r²SCAN+rVV10 run on I4/mmm In(001) on I4/mmm TiGa3(112) finished: work of interfacial separation = 1.41 J/m^2, shortest nearest-neighbour distance across the interface = 2.82 Å, junction contact potential = -0.154 eV
r²SCAN+rVV10 run on CaIn2P2 (0001) covered by WC (10-10) finished: shortest nearest-neighbour distance across the interface = 2.25 Å, dipole-induced potential shift at the interface = 0.911 eV
r²SCAN+rVV10 with HSE06 band edges run on trigonal GeO2 (10-11) with a PdCoO2 (0001) overlayer (remark: this method failed a lab check: a barrier's change between two metals on one substrate) finished: Schottky barrier to the conduction band = 1.08 eV, Schottky barrier to the valence band = 4.35 eV
r²SCAN+rVV10 run on Pm-3m CoGa(111) on P63/mmc Zn(0001) finished: work of interfacial separation = 3.19 J/m^2, shortest nearest-neighbour distance across the interface = 2.38 Å, junction contact potential = 0.260 eV
r²SCAN+rVV10 run on Cu6Sn5 (001) covered by Sn (110), lattice match 3 finished: work of interfacial separation = 1.55 J/m^2, shortest nearest-neighbour distance across the interface = 2.61 Å, junction contact potential = 0.0461 eV
r²SCAN+rVV10 run on Pm-3m HoTl(110) on Pnma SrV2O6(101) (remark: this method failed a lab check: work of separation) finished: work of interfacial separation = 2.35 J/m^2
r²SCAN with HSE06 band edges run on Ni2Si on GaAs(110) (remark: this method failed a lab check: a barrier's change between two contacts on one III–V crystal; this method failed a lab check: a barrier's change between two nitrides or other such compounds on Si or Ge) finished: Schottky barrier to the conduction band = 0.571 eV, Schottky barrier to the valence band = 0.655 eV
r²SCAN+rVV10 run on CaZnF4 (001) covered by LiCl (100) finished: work of interfacial separation = 0.907 J/m^2, shortest nearest-neighbour distance across the interface = 1.84 Å, dipole-induced potential shift at the interface = -0.404 eV